Computed values

GGA-PBEsol gives Na2AgF3 in Immm an enthalpy of formation of -2.07 eV per atom.
GGA-PBEsol gives Ti2PtS3Se3 in P3m1 (remark: doubtful: it includes the strain energy of another functional's geometry) an enthalpy of formation of -0.95 eV per atom.